First-principles data

| Formula | Case | Theory | Remark | Marcus barrier for electron capture in charge state +4 [eV] | E<sub>b</sub>,p (classical, CC diagram, q = +3 before capture) [eV] | Marcus activation energy for hole capture by the defect in charge state +3 [eV] |
|---|---|---|---|---|---|---|
| α-Al<sub>2</sub>O<sub>3</sub> | O-site Se, M<sub>tot</sub> = 0 μ_B at q = +4, M<sub>tot</sub> = 1 μ_B at q = +3 | HISS | it has rearranged away from the named sites; one charge is never the lowest (negative U); an unsure charge correction; such barriers missed their lab check, and real ones can be far lower | 1.19 | 0.34 | 0.33 |